Computed values

FeHfSi (Pnma, no. 62) by PBE => density of states within about 0.4 eV of the Fermi level 0.525 states/eV per atom
AgCuAl (Imm2), neutral Ag vacancy, 27-atom cell by LDA => density of states within about 0.4 eV of the Fermi level 0.248 states/eV per atom
Ni$_{3}$CoSi$_{8}$ (Pmmm, no. 47), Zn substituting for Ni (site 2 of 2), 1 in 6 by PBEsol => density of states within about 0.4 eV of the Fermi level 0.293 states/eV per atom
ordered Sn$_{0.5}$Ge$_{0.5}$ (Pmma, no. 51), neutral missing Ge atom, 32-atom cell by PBEsol => density of states within about 0.4 eV of the Fermi level 0.288 states/eV per atom
Cd2SSe (P4/mmm) by PBEsol (remark: doubtful) => density of states within about 0.4 eV of the Fermi level 0.129 states/eV per atom
TaSnS4 (P2/m), neutral Sn interstitial, 24-atom cell by r²SCAN => density of states within about 0.4 eV of the Fermi level 0.311 states/eV per atom
PbSi$_{3}$ (R3m, no. 160) by PBEsol => density of states within about 0.4 eV of the Fermi level 0.145 states/eV per atom
ordered Ta$_{0.375}$Nb$_{0.625}$N (Pm, no. 6) by optB88-vdW => density of states within about 0.4 eV of the Fermi level 0.187 states/eV per atom